{"formula": "Pt5B2", "sg": "C2/c", "case": "(311) surface", "xc": "r2SCAN+rVV10", "remark": "perhaps lowered by a distortion", "surface formation energy [J/m²]": 1.86}
{"formula": "NbOs(110) surface", "sg": "Pm3̄m, No. 221", "xc": "DFT (r2SCAN)", "surface formation energy [J/m²]": 1.97}
{"formula": "LaAg5F8", "sg": "I-4m2", "case": "(112) surface", "xc": "DFT (r2SCAN)", "surface formation energy [J/m²]": 0.44}
{"formula": "Ba2YGaTe5", "sg": "Cmc21", "case": "(112) surface", "xc": "DFT (r2SCAN)", "surface formation energy [J/m²]": 0.45}
{"formula": "Mg₂CdTe₃(010) surface", "sg": "Cc, No. 9", "xc": "r2SCAN+rVV10", "surface formation energy [J/m²]": 0.42}
{"formula": "La₃Rh₂(213̄1) surface", "sg": "R3̄, No. 148", "xc": "DFT (r2SCAN)", "surface formation energy [J/m²]": 0.80}
{"formula": "Sr₂₄Hf₅WO₃₆(110) surface", "sg": "P3̄, No. 147", "xc": "DFT (r2SCAN)", "surface formation energy [J/m²]": 0.85}
{"formula": "Pd₅GaAl₂(010) surface", "sg": "Cmmm, No. 65", "xc": "DFT (r2SCAN)", "surface formation energy [J/m²]": 1.49}
{"formula": "double perovskite Ba₂MgMoO₆(100) surface", "xc": "r2SCAN+U", "surface formation energy [J/m²]": 1.17}
{"formula": "Li₂Fe₃SbO₈(101̄0) surface", "sg": "P6₃mc, No. 186", "xc": "r2SCAN+U", "remark": "may be polar", "surface formation energy [J/m²]": 1.47}
{"formula": "Zr2IrZn", "sg": "Fm-3m", "case": "(211) surface", "xc": "DFT (r2SCAN)", "surface formation energy [J/m²]": 1.50}
{"formula": "Zr₂Co₃Ga(0001) surface", "sg": "P6₃/mmc, No. 194", "xc": "DFT (r2SCAN)", "surface formation energy [J/m²]": 2.14}
{"formula": "Ti₅Zn₂Al(103) surface", "sg": "P4/mmm, No. 123", "xc": "DFT (r2SCAN)", "surface formation energy [J/m²]": 1.99}
{"formula": "Cu₂ZrTe₃(201̄) surface", "sg": "C2/m, No. 12", "xc": "DFT (PBEsol)", "surface formation energy [J/m²]": 0.22}
{"formula": "CrB-type HfPt(110) surface", "xc": "r2SCAN+rVV10", "surface formation energy [J/m²]": 2.30}
{"formula": "Sc2Co2Al", "sg": "Immm", "case": "(011) surface", "xc": "DFT (r2SCAN)", "surface formation energy [J/m²]": 1.83}
{"formula": "orthorhombic Ti₃Sn(221) surface", "xc": "DFT (r2SCAN)", "surface formation energy [J/m²]": 1.64}
{"formula": "ZrRh2Si2", "sg": "I4/mmm", "case": "(105) surface", "xc": "DFT (r2SCAN)", "surface formation energy [J/m²]": 1.96}
{"formula": "KSbTeO₆(013) surface", "sg": "Imma, No. 74", "xc": "DFT (r2SCAN)", "remark": "may be polar", "surface formation energy [J/m²]": 1.20}
{"formula": "RbLuSe₂(101̄7) surface", "sg": "R3̄m, No. 166", "xc": "DFT (r2SCAN)", "surface formation energy [J/m²]": 0.41}
{"formula": "Cu₃Nb₂O₈(001) surface", "sg": "P1̄, No. 2", "xc": "DFT (PBEsol)", "surface formation energy [J/m²]": 0.64}
{"formula": "CuPtTe4", "sg": "P2/m", "case": "(100) surface", "xc": "r2SCAN+rVV10", "surface formation energy [J/m²]": 0.35}
{"formula": "Ca₃InO(211) surface", "sg": "Pm3̄m, No. 221", "xc": "DFT (r2SCAN)", "surface formation energy [J/m²]": 0.88}
{"formula": "HfSnO₄(111̄) surface", "sg": "P2/c, No. 13", "xc": "DFT (r2SCAN)", "surface formation energy [J/m²]": 1.47}